First-principles data

Sr2CaPbS4 in P2/m | DFT (LDA) | theoretical smallest direct gap 2.449 eV